We ran HSE06 on r2SCAN geometries on a Zn atom (bonded to 5 O; 3.51 Å from the defect) at interstitial H (charge -1; as H on metal; nearest metals Ga at 1.6 Å, Zn at 1.8 Å, Zn at 2.9 Å, Ga at 3.1 Å and Zn at 3.5 Å) in amorphous InGaZnO4 (a-InGaZnO4) (remark: such values missed their lab check; a learned potential made the glass; usually not the lowest form at this charge; includes a lasting rearrangement of the glass) and found that its ⁶⁷Zn NQCC (C_Q) is -9.5 MHz.